First-principles data

Crystal; Space group; Case; Theory; Remark; Result
tetragonal ordered Ba0.5Sr0.5HfO3; P4/mmm, No. 123; -; DFT-r2SCAN; doubtful; hole mass (harmonic mean over directions) 1.214 m_e
Bi3AsSe3Te3; -; two-dimensional structure; DFT-HSE06; -; calculated smallest direct gap 1.421 eV
Ti7NbN8; C2/m; -; SevenNet-l3i5 (machine-learned potential); -; lowest optical phonon at the zone centre (negative if imaginary) 132.5 cm⁻¹
tetragonal NbTiSr2O6; P4/mmm, No. 123; -3% (001) biaxial strain; MACE-MPA-0 (machine-learned potential); without LO-TO splitting; highest zone-center phonon 798 cm-1